In2PAs (P-4m2), uniaxially strained by +3% along [100], zero transverse strain; PBE; strain energy 6.532 meV per atom; uniaxial stress (tension positive) 2.731 GPa